Simulation summary

Hf2CuGe2 (010) surface (space group C2/m), 5.7 Å thick layer
functional: DFT (r2SCAN)
average nearest-neighbor distance ⟨d_NN⟩: 2.567 Å
film thickness (nucleus to nucleus): 4.513 Å
minimum distance between any two atoms: 2.367 Å

Y2PtIn, (110) film, about 10 Å thick (on the ordered crystal's own axes), with Cd for the outermost In
functional: DFT-PBEsol
average nearest-neighbor distance ⟨d_NN⟩: 2.920 Å
separation of the outermost nuclei along the surface normal: 7.554 Å
distance from a substituted site to the nearest host atom in the film: 3.164 Å

InGaAl2P2Sb2 (010) surface (space group Cm), 6.2 Å thick layer
functional: DFT (r2SCAN)
average nearest-neighbor distance ⟨d_NN⟩: 2.458 Å
film thickness (nucleus to nucleus): 5.039 Å
minimum distance between any two atoms: 2.315 Å

MnFeAs (10-10) surface (space group P-62m), 5.4 Å thick layer
functional: DFT (r2SCAN)
average nearest-neighbor distance ⟨d_NN⟩: 2.442 Å
film thickness (nucleus to nucleus): 4.104 Å
minimum distance between any two atoms: 2.403 Å